DFT (LDA) run on CaPbSnTe3 (Imm2, #44) (remark: doubtful: it includes the strain energy of another functional's geometry) finished: formation energy = -0.75 eV/atom
DFT (r2SCAN) run on BaCdO6Pt2 (Amm2, #38) finished: lowest optical phonon at the zone centre (negative if imaginary) = 62.49 cm⁻¹, mean electronic relative permittivity = 7.804, long-wavelength refractive index (mean over directions) = 2.793
vdW-DF2 run on WSnS2Se2 (P-3m1) finished: volume = 24.7 Å³/atom
DFT (PBEsol) run on MgTi5 (P-6m2, #187) finished: resistivity times mean free path, ρλ (along c) = 53.03 10⁻¹⁶ Ω m²
DFT (PBEsol) run on Al3NAs2 (I-4m2), +1.5% uniaxial strain along [110] finished: energy relative to the unstrained cell = 1.439 meV/atom, uniaxial stress, positive in tension = 1.778 GPa
DFT (PBEsol) run on AgGa2Pd2 (P-3m1, #164) finished: theoretical band gap = 0.00 eV
hybrid DFT (HSE06) run on AlCaPd (P4/nmm, #129) finished: formation energy = -0.79 eV/atom
DFT (LDA) run on hexagonal-diamond germanium (P63/mmc, #194), -1% axial strain in the [1-100] direction finished: energy relative to the unstrained cell = 0.925 meV/atom, uniaxial stress, positive in tension = -1.312 GPa
hybrid DFT (HSE06) run on AsCd3ClI2 (Pm, #6) finished: theoretical band gap = 1.59 eV
hybrid DFT (HSE06) run on WNi2Pd2 (Cm) finished: longitudinal speed of sound in a polycrystal = 5.165 km/s, transverse speed of sound in a polycrystal = 2.551 km/s, elastic Debye temperature = 361.7 K
evGW0@r2SCAN run on rhombohedral aluminum carbide (R-3m, #166), +1% axial strain in the [11-20] direction finished: theoretical smallest direct gap = 2.881 eV
DFT (r2SCAN) run on In2S8Zn5 (I-4m2, #119) finished: lattice constant a = 7.688 Å, lattice constant c = 10.97 Å, density = 4.164 g/cm³, mean distance to the nearest neighbour = 2.335 Å, mean distance from Zn to its 4 nearest neighbours = 2.352 Å
DFT (PBEsol) run on K2NiF4-type Ca2SiO4 (I4/mmm) finished: theoretical smallest direct gap = 5.072 eV
MACE-MPA-0 (machine-learned potential) run on MgSY3 (Pm-3m, #221) finished: shear modulus (Hill average) = 29.87 GPa, Young's modulus (Hill average) = 76.92 GPa, elastic constant C11 = 134.5 GPa, elastic constant C12 = 23.23 GPa, elastic constant C44 = 19.17 GPa, Poisson's ratio (Hill average) = 0.287
r2SCAN+D3(BJ) run on Cd3S4Sr (P4/mmm, #123) finished: lowest optical phonon at the zone centre (negative if imaginary) = 38.47 cm⁻¹, mean electronic relative permittivity = 7.071, long-wavelength refractive index (mean over directions) = 2.659
hybrid DFT (HSE06) run on Co6Ge2Si (P-62m, #189) finished: theoretical band gap = 0.00 eV
DFT (PBEsol) run on GaHPRb (P3m1, #156) finished: lowest optical phonon at the zone centre (negative if imaginary) = 84.01 cm⁻¹, mean electronic relative permittivity = 6.783, long-wavelength refractive index (mean over directions) = 2.604
DFT (r2SCAN) run on TaW3 (P2/m, #10) finished: electron-phonon coupling constant λ = 0.166, electrons' mean free path at 300 K = 27.06 nm
SevenNet-l3i5+D3(BJ) (machine-learned potential) run on ordered Ba0.25Ca0.75Te (Cmmm, #65) finished: formation energy = -1.70 eV/atom
hybrid DFT (HSE06) run on N6Zn (C2, #5), +1% axial strain in the [100] direction finished: theoretical band gap = 4.98 eV
HSE06+D3 run on H6O2ICl (R3m), -3% biaxial strain in the (0001) plane, other dimensions held (remark: without LO-TO splitting) finished: highest zone-center phonon frequency = 3105 cm-1
DFT (LDA) run on AgAlO8Te2 (C2/m, #12) finished: mean electron effective mass = 0.35 m_e
DFT (PBEsol) run on TiPtGe (P-6m2) (remark: without LO-TO splitting) finished: highest zone-center phonon frequency = 248 cm-1
rSCAN run on CuSn4 (Ccce, #68) finished: theoretical band gap = 0.00 eV